At the r2SCAN level, CaGeSe2 [Fd-3m] shows an E_onset (α = 10 μm⁻¹) of 2.557 eV, a reflectance (589 nm) of 34.55 %, an index of refraction at 589 nm of 3.850, an optical constant k at λ = 589 nm of 0.065, an index of refraction at 193 nm of 0.508 and an optical constant k at λ = 193 nm of 2.275.
According to SCAN+rVV10, Sc2Se2Te [Immm] (+1% (001) biaxial strain, out-of-plane dimension fixed) has a hole effective mass (harmonic mean over directions) of 0.259 m0, a strain energy of 1.771 meV per atom and a mean in-plane stress σ_∥ (positive = tensile) of 1.354 GPa.
At the r2SCAN level, Sc2AuAl3 [P3m1] shows a calculated bandgap energy of 0.00 eV.
At the PBEsol level, Sn4N5 [C2/m] shows a ΔH_f of 0.30 eV per atom.
According to MACE-MPA-0 (machine-learned potential), MnCu4S5 [I-4] has an atomic volume of 18.0 Å3/atom.
At the PBEsol level, ZrPtAl [P-62m] shows an atomic volume of 17.5 Å3/atom.
According to LAK, Ba2MgMnO6 [Fm-3m] has a DOS near E_F (about ±0.2 eV) of 0.857 states/eV per atom, a near-E_F spin polarization of 99.86 % and a maximum atom-resolved spin moment of 2.664 μ_B.
According to HSE06, Hf2Nb3MoN6 [Amm2] ((001)-plane biaxial strain: -1%) has a calculated bandgap energy of 0.00 eV.
According to HSE06, ScSiGe [Cmcm] has a ΔH_f of -0.43 eV per atom.
At the PBEsol level, Pd6CoAl2 [Fmmm] (+2% biaxial strain in the (001) plane) shows a magnetization M of 0.25 Bohr magnetons per atom.
According to EAM (force field), W7Co6 [R-3m] (+2.4% (10-10) biaxial strain, out-of-plane dimension fixed) has a strain energy of 25.08 meV per atom and a mean in-plane stress σ_∥ (positive = tensile) of 11.39 GPa.
At the SevenNet-0 (machine-learned potential) level, Cd3Zn3S2Se4 [P3m1] shows a bulk elastic modulus of 51 GPa.